{"formula": "okayamalite (Ca2SiB2O7)", "case": "O interstitial (O_i)", "xc": "r2SCAN with HSE06 band edges", "no. of unpaired electrons for defect charge +2": 0.00, "no. of unpaired electrons for defect charge +1": 1, "no. of unpaired electrons for defect charge 0": 0.00, "no. of unpaired electrons for defect charge -1": 1, "no. of unpaired electrons for defect charge -2": 0.00}
{"formula": "zinc-blende GaAs", "sg": "F-43m", "case": "Ga on As's site", "xc": "r2SCAN with HSE06 band edges", "remark": "further charges may be stable", "no. of unpaired electrons for defect charge 0": 0.00, "no. of unpaired electrons for defect charge -1": 1, "no. of unpaired electrons for defect charge -2": 0.00}
{"formula": "Ba2Bi2O5", "sg": "P21/c", "case": "N incorporated on the O sublattice (NO), site 2a at 0 0 0", "xc": "r2SCAN with HSE06 band edges", "remark": "further charges may be stable", "no. of unpaired electrons for defect charge +3": 2, "no. of unpaired electrons for defect charge -1": 0.00}
{"formula": "double perovskite La2MgPtO6", "case": "vacant O site (VO), site 4e at 0.34 0.21 0.04", "xc": "r2SCAN with HSE06 band edges", "remark": "further charges may be stable", "no. of unpaired electrons for defect charge +2": 0.00, "no. of unpaired electrons for defect charge +1": 1, "no. of unpaired electrons for defect charge 0": 0.00}